Calculated properties

Compound & Space group & System & Functional & Remark & Result \\
\hline
AgAu2NbTe4 (silver gold niobium telluride) & P-42m & - & hybrid DFT (HSE06) & - & calculated E_g^dir 1.76 eV; calculated SOC-corrected band gap 1.38 eV \\
Ag2 Hg2 S5 Si1 & C2 & - & DFT (r2SCAN) & - & calculated band gap 0.8 eV \\
Cl31 Na1 Re8 Se8 Te8 & P1 & - & HSE06+D3 & - & magnetic moment 0.0 Bohr magnetons per atom \\
neodymium orthoantimonate & C2/c & - & DFT (r2SCAN) & - & incompressibility 149 GPa \\
Bi4 O8 Te1 Y2 & I4/mmm & neutral vacant Bi site, Bi-rich & r2SCAN+rVV10 & - & defect formation energy 3.2 eV \\
AlZr6N4 (aluminum zirconium nitride) & Cmcm & - & DFT (r2SCAN) & - & magnetic moment 0.0 Bohr magnetons per atom \\
ordered LiSr0.5Ca0.5GaN2 & P-1 & - & PBE0 & - & magnetic moment 0.0 Bohr magnetons per atom \\
Cs3Ga3C16 (cesium gallium carbide) & P6/mmm & - & r2SCAN+rVV10 & - & magnetic moment 0.0 Bohr magnetons per atom \\
In1 Mg4 O48 P16 V3 (110) & P-1 & - & r2SCAN+U & may be polar & surface energy σ 0.6 J m⁻² \\
O3 Sb1 Sc1 & Pnma & - & DFT (r2SCAN) & - & modulus of rigidity 71 GPa; Young's modulus 182 GPa \\
Ni2FeTl & P4/nmm & - & DFT (r2SCAN) & - & E_form 0.1 eV atom⁻¹ \\
indium selenide bromide & R3m & - & HSE06+D3 & - & magnetic moment 0.0 Bohr magnetons per atom \\